DFT results

compound  symmetry  system  method  remark  net spin moment of the cell [μB]  largest spin moment on one atom [μB]
germanium disulfide  P4₂/nmc, No. 137  Ru substitutional on Ge (Ru_Ge), on 1 of 8 sublattice sites  r2SCAN+rVV10  -  2  0.952
β-boron oxide  Cmc2₁, No. 36  H substitutional on O (H_O) (3-fold site), on 1 of 18 sublattice sites  PBEsol  -  1  0.096
Mg₃Cd₃S₂Se₄  P3m1, No. 156  Cl substitutional on S (Cl_S) (next to 4 Mg), on 1 of 8 sublattice sites  LAK  doubtful: the moment doesn't fit the electron count, so bands are partly filled on this k-mesh  0.556  0.019
Na2HOBr  P21/m  neutral Br vacancy, 30-atom cell  r²SCAN  -  0.963  0.018